First-principles data

GGA-PBEsol predicts that Au4 Br1 Cl1 Rb6 (space group I4/mmm) (remark: doubtful) has a mean electronic dielectric constant ε_∞ of 4.835 and a direction-averaged n(0) of 2.199.
PET-OMAD-S (machine-learned potential) predicts that Au5 Sc1 (space group P4/mmm) has a formation energy of -0.40 eV per atom.
DFT-LDA gives Al1 Co1 Hf1 Ru1 (space group F-43m) an atomic volume of 13.7 Å³ per atom.
N12 predicts that Rb2LiYF6 (space group Fm-3m) has an atomic volume of 15.4 Å³ per atom.
PBEsol+D3 predicts that As1 Bi3 Ga4 (space group P-43m) has a mean density of states in a window of roughly ±0.2 eV centred on E_F of 0.080 states/eV per atom.
GGA-PBEsol predicts that Y3PS2 (space group Immm) has a mean density of states in a window of roughly ±0.2 eV centred on E_F of 0.355 states/eV per atom, a G_H of 59.82 GPa, a VRH Young's modulus of 149.3 GPa, a ν_VRH of 0.248, a longitudinal wave speed c_L in a polycrystal of 6.105 km/s and a polycrystalline shear wave velocity of 3.535 km/s.
r²SCAN gives Be1 S2 Zn1 (space group P-4m2) (+3% uniaxial strain along [001]) an a of 3.575 Å, a lattice parameter c of 5.341 Å, a calculated density of 3.370 g/cm³, a mean nearest-neighbour distance of 2.191 Å, a minimum first-shell distance around Be of 2.148 Å and a maximum distance from Be to its first-shell neighbors of 2.148 Å.
r²SCAN gives Hf3 Te1 (space group Pm-3m) a calculated density of 12.93 g/cm³, a mean nearest-neighbour distance of 3.111 Å, an a of 4.400 Å and an average of the 12 shortest interatomic distances from the Hf site of 3.111 Å.